Simulation summary

SiH3N(CH3)2* dissociation to SiH2N(CH3)2* + H* at the (110) surface of molybdenum; harmonic transition-state theory on optB88-vdW//rev-vdW-DF2 (remark: the same calculation in rev-vdW-DF2 missed its lab check on barriers; it probably has a faster way to split); log10(k_1/s⁻¹), forward step, T = 200 °C 12.8; log10(k_1/s⁻¹), forward step, T = 300 °C 12.9; log10(k_1/s⁻¹), forward step, T = 400 °C 12.9; log10 of the reverse reaction rate per site in s⁻¹ at unit coverages and 300 °C 9.7; log₁₀ of the surface reaction probability per collision from the gas phase at 300 °C 0.0
the reaction Ru(chd)(CO)* → Ru(chd)* + CO* on Ru(10-15), chd: 1,3-cyclohexadiene; harmonic transition-state theory on RPBE//rev-vdW-DF2; log10(k_1/s⁻¹), forward step, T = 200 °C 13.0; log10(k_1/s⁻¹), forward step, T = 300 °C 13.1; log10(k_1/s⁻¹), forward step, T = 400 °C 13.1; log10 of the reverse reaction rate per site in s⁻¹ at unit coverages and 300 °C 11.7